According to vdW-DF-cx, FeNbTa (Imma) has a DOS within ~0.2 eV of EF of 1.107 states/eV per atom.

According to HSE06, InAgCu (Cc) has a calculated energy gap of 0.0 eV.

At the r2SCAN level, HgGa2PbCl4 (C2/m) shows a mass density of 5.087 g cm⁻³, a mean nearest-neighbour distance of 2.888 Å, a cell length a of 13.05 Å, a lattice parameter b of 4.251 Å, a c-axis lattice parameter of 8.794 Å and a lattice angle β of the conventional cell of 112.8 deg.

According to GAM, CuNa₂CsO₂ (I4/mmm) (remark: without LO-TO splitting) has a highest optical phonon frequency at Γ of 543 cm-1.

At the PBEsol level, Sc₄CaSrO₈ (F-43m) (+0.75% biaxial strain in the (110) plane) shows a strain energy per atom of 1.055 meV atom⁻¹ and a direction-averaged in-plane stress σip (positive for tension) of 1.672 GPa.

At the LDA level, hexagonal MoP (+2.4% uniaxial strain along [1-100]) shows a DOS within ~0.2 eV of EF of 0.436 states/eV per atom, an average electron speed at the Fermi level of 5.708 10⁵ m/s, a strain energy per atom of 7.513 meV atom⁻¹ and an applied uniaxial stress (σ > 0 for tension) of 6.996 GPa.

According to HSE06, SnGe₅C₂ (Cmm2) (at 6 GPa) (remark: doubtful: the cell's symmetry or starting geometry may have kept it from a lower structure) has a V/N of 17 Å³ per atom.

At the r2SCAN level, SnAl₅ (Cmmm) shows a DOS within ~0.2 eV of EF of 0.395 states/eV per atom, a Drude plasma energy ħω_p averaged over directions of 11.40 eV and a directionally averaged resistivity–mean free path product of 5.876 10⁻¹⁶ Ω m².

According to PBEsol, SrMgAu2Si2 (P-3m1) has a bulk modulus B of 80 GPa.

According to PBEsol, Pd2CuGa (P4/mmm) has a V/N of 14 Å³ per atom.

At the r2SCAN level, Al₂In₃P₂As₃ (R3m) shows a mass density of 4.537 g cm⁻³, a mean nearest-neighbour distance of 2.498 Å, a cell length a of 4.134 Å, a c-axis lattice parameter of 50.84 Å and an avg. NN distance at the As site (4 neighbors) of 2.546 Å.

According to PBEsol, PbSn₃Si₂ (Imm2) (+2.4% biaxial strain in the (100) plane) (remark: without LO-TO splitting) has a highest optical phonon frequency at Γ of 309 cm-1.

At the PBEsol level, Be₄Hg₂S₃Se₃ (P3m1) shows a lowest zone-center optical phonon frequency (negative if imaginary) of 24.71 cm-1.

According to LDA (VWN), CaAu3B (P-6m2) has a DOS within ~0.2 eV of EF of 0.382 states/eV per atom.

At the rev-vdW-DF2 level, MoHfGe (Pnma) shows a calculated energy gap of 0.0 eV.

According to HSE06, PbCaSO₆ (P312) (remark: without LO-TO splitting) has a highest optical phonon frequency at Γ of 749 cm-1.

At the SevenNet-l3i5+D3(BJ) (machine-learned potential) level, La2CCl2 (P-3m1) shows a bulk modulus B of 44 GPa.

At the HSE06 level, CdRbCl₃ (P6₃/mmc) (+0.75% biaxial strain in the (10-10) plane) (remark: without LO-TO splitting) shows a highest optical phonon frequency at Γ of 250 cm-1.

At the HSE06 level, SnAuCu (F-43m) shows a bulk modulus B of 91 GPa.

According to LDA, CaAl2Si2-type BaMg2As2 (P-3m1) has a calculated energy gap of 1.0 eV.

According to PBEsol, GaPtNb (F-43m) (+2% uniaxial strain along [001]) has a strain energy per atom of 2.840 meV atom⁻¹ and an applied uniaxial stress (σ > 0 for tension) of 2.636 GPa.

According to r2SCAN, Ga₃B₄P₇ (I-4m2) (-1% biaxial strain in the (100) plane) has a strain energy per atom of 2.926 meV atom⁻¹ and a direction-averaged in-plane stress σip (positive for tension) of -3.163 GPa.

According to HSE06, In₃Au₆Nb₂Ta (Cmmm) has a calculated energy gap of 0.0 eV.

At the TPSSh level, TiSiC₂ (P-4m2) (at 15 GPa) shows a calculated energy gap of 1.2 eV.